First-principles data

bare m-HfO₂(001) surface, surface Hf atom (bonded to 5 O, and to F of the adsorbate; 0.9 Å below the adsorbate-free surface's top heavy atom) beside intact adsorbed SF6, adsorbed at a surface density of 0.95 × 10¹⁴ per cm² by PBEsol ΔSCF on r2SCAN+rVV10 geometries (remark: its lab check passed, but had no case like this; the surface is metastable, as it has a lower form; its calibration, in a metal, may not carry over; less sure for a transition metal in a compound) → Hf 4f7/2 binding energy (referenced to the vacuum level of the adsorbate-free surface, calibrated to one measured line) 21.88 eV